DFT results

Crystal; Symmetry; Theory; E_onset (α = 10 μm⁻¹) [eV]; R(589 nm) [%]; Refractive index at a wavelength of 589 nm; Extinction coefficient κ (λ = 589 nm); Refractive index at a wavelength of 193 nm; Extinction coefficient κ (λ = 193 nm)
Ge3Si3N8; P-6; TASK; 6.147; 10.84; 1.982; 0.000; 2.451; 0.291